First-principles data

HSE06@PBE gives the anticotunnite caesium selenide(001) surface (slab thickness = 21.4 Å) a calculated band gap E_g of 2.37 eV.
rev-vdW-DF2 gives Al(Cd) in CdGe₂SiTe₅ (P3m1, no. 156) (1 in every 4 substituted) a substitution energy of -0.75 eV.
GGA-PBEsol gives Al4GeO8 (C2/m) a frequency of the lowest Γ-point optical mode (negative values denote imaginary frequencies) of 168.8 1/cm.
GGA-PBE gives the gallium sesquisulfide(112̄0) surface (R3̄c, no. 167) (slab thickness = 9.3 Å) an E_vac − E_VBM of 6.33 eV.